r²SCAN+rVV10 predicts that the (001) surface of RbSmGeSe4 [P212121] (atoms: as cut) (remark: 4f levels left out) has an ionisation energy I at the semilocal level of 3.42 eV and a CBM depth below vacuum (semi-local functional) of 1.48 eV.

r2SCAN predicts that Co2 Li1 Ni5 [No. 123] has a mean E_vac for a set of vacancies of 1.51 eV.

r2SCAN predicts that interstitial P in Zr3Zn2O [P4132] has a binding energy of a single interstitial P atom of 0.01 eV, a volume change on inserting one P atom of 17.3 Å^3 and a net cell magnetic moment change ΔM for one added P atom of -3.31 μ_B.

the study of doping limits (r²SCAN, against HSE06's band edges) gives Ge1 In2 Mg1 N4 [No. 121] an upper limit of the Fermi level under n-type doping, measured down from the CBM of -1.16 eV, a p-type Fermi level limit above E_v of 1.32 eV and a min(n-type doping limit below CBM, p-type doping limit above VBM) of -1.16 eV.

r²SCAN+rVV10 predicts that CsZnInSe3 [Cmcm] has a volumetric mass density of 5.32 g cm⁻³, an E_hull (compound itself excluded from the hull) of 50 meV/atom and an atomization energy per atom of 3.20 eV/atom.

r2SCAN gives B1 Ba1 Pd4 [No. 62] a ΔH_f of -0.5 eV/atom.

r2SCAN predicts that BaLa2O2 [P-3m1] has a volumetric mass density of 6.16 g cm⁻³, an E_hull (compound itself excluded from the hull) of 239 meV/atom, an atomization energy per atom of 5.33 eV/atom and a density of states at the Fermi level of 0.39 per eV per atom.

r²SCAN+rVV10 predicts that Pd3 Sb1 Sn2 [No. 62] has a magnetic moment of 0.0 μB/atom.